Computed values

compound & space group & functional & enthalpy of formation [eV/atom] & expt. \\
\hline
WPtS2Te2 & P-6m2 & PBE+D3(BJ) & 0.03 & - \\
HfN & P6$_3$/mmc, No. 194 & SevenNet-0 (machine-learned potential) & -1.77 & HfN (B1, Fm-3m): formation enthalpy -88.2 kcal/mol (298 K) \\
ordered Ta$_{1.5}$Nb$_{0.5}$Se$_5$ & Pmm2, No. 25 & PBE & -0.38 & - \\
InAl$_5$As$_6$ & Pmm2, No. 25 & PET-MAD-S 1.6 (machine-learned potential) & -0.57 & - \\